crystal; symmetry; case; theory; magnetic moment of Bi (at the transition state) [μB]; relaxation volume (at the transition state) [Å³]; shortest Bi-Al distance (at the transition state) [Å]; shortest Bi-Ti distance (at the transition state) [Å]
TiAl3; I4/mmm; Bi migration by the vacancy mechanism, on Al's site, paired with a vacancy of Al; r2SCAN meta-GGA; 0; 9.3; 2.82; 2.85